Simulation summary

We ran DD-RSH-CAM on Se vacancy in La2Ag2O2TeSe (space group P4mm) and found that its E(2+/1+) - E_VBM is 0.49 eV, its E_CBM - E(2+/1+) is 1.88 eV, its E(1+/0) - E_VBM is 0.63 eV, its E_CBM - E(1+/0) is 1.74 eV, its E(0/1-) - E_VBM is 2.24 eV and its E_CBM - E(0/1-) is 0.12 eV.